Computed values

When trigonal Lu₃Ag₂Al [P-3m1, no. 164] is calculated with PET-OMAD-S (machine-learned potential), the elastic stiffness c44 is 27.86 GPa, the Poisson's ratio (Voigt–Reuss–Hill average) is 0.324, the longitudinal wave speed cL in a polycrystal is 3.456 km/s, the transverse wave speed cT in a polycrystalline solid is 1.763 km/s and the Debye temperature (elastic) is 211.2 K.
When trigonal InAl₅As₃Bi₃ [P3m1, no. 156] is calculated with PBEsol, the elastic stiffness c44 is 23.43 GPa, the Poisson's ratio (Voigt–Reuss–Hill average) is 0.286, the longitudinal wave speed cL in a polycrystal is 3.998 km/s, the transverse wave speed cT in a polycrystalline solid is 2.188 km/s and the Debye temperature (elastic) is 238.9 K.
We ran PBEsol on Al5P3Sb2 [R3m] and found that its elastic stiffness c44 is 31.04 GPa, its Poisson's ratio (Voigt–Reuss–Hill average) is 0.275, its empirical Vickers hardness estimate is 5.545 GPa, its longitudinal wave speed cL in a polycrystal is 5.987 km/s, its transverse wave speed cT in a polycrystalline solid is 3.334 km/s and its Debye temperature (elastic) is 384.8 K.
We ran PBEsol on Sc2GeSe4 [Fd-3m] and found that its elastic stiffness c44 is 10.20 GPa, its Poisson's ratio (Voigt–Reuss–Hill average) is 0.413, its longitudinal wave speed cL in a polycrystal is 3.883 km/s, its transverse wave speed cT in a polycrystalline solid is 1.495 km/s and its Debye temperature (elastic) is 172.6 K.
When RbRhTe2 [R-3m] is calculated with PET-MAD-S 1.6 (machine-learned potential), the elastic stiffness c44 is 21.85 GPa, the Poisson's ratio (Voigt–Reuss–Hill average) is 0.279, the longitudinal wave speed cL in a polycrystal is 3.293 km/s, the transverse wave speed cT in a polycrystalline solid is 1.825 km/s and the Debye temperature (elastic) is 196.3 K.
We ran SevenNet-0 (machine-learned potential) on tetragonal AgCu₂GaO₄ [I-42m, no. 121] and found that its elastic stiffness c44 is 23.22 GPa, its Poisson's ratio (Voigt–Reuss–Hill average) is 0.402, its longitudinal wave speed cL in a polycrystal is 4.375 km/s, its transverse wave speed cT in a polycrystalline solid is 1.774 km/s and its Debye temperature (elastic) is 260.4 K.
When trigonal K₂PbSnSb₂ [P3m1, no. 156] is calculated with PET-OMat-S (machine-learned potential), the elastic stiffness c44 is 10.83 GPa, the Poisson's ratio (Voigt–Reuss–Hill average) is 0.262, the longitudinal wave speed cL in a polycrystal is 2.682 km/s, the transverse wave speed cT in a polycrystalline solid is 1.522 km/s and the Debye temperature (elastic) is 148.9 K.
We ran r²SCAN on TiAu2Cd [Fm-3m] and found that its elastic stiffness c44 is 71.66 GPa and its Poisson's ratio (Voigt–Reuss–Hill average) is 0.399.